Compound  Space group  System  Method  Remark  Surface energy [J/m2]
Ag6Al  I4/mmm  (101) surface, 8.7 Å film  vdW-DF3-opt2  doubtful: it includes the strain energy of another functional's geometry  1.18